compound & symmetry & theory & result \\
\hline
sodium hexathiohypodiphosphate & C2/m, monoclinic & r2SCAN+rVV10 & D$_{calc}$ 2.17 g/cm³; E$_{hull}$ (compound itself excluded from the hull) -46 meV per atom; cohesive energy E$_{c}$ 3.52 eV per atom \\
SrGeN2 & R-3m & HSE06 with spin-orbit coupling & calculated band gap E$_{g}$ 2.14 eV \\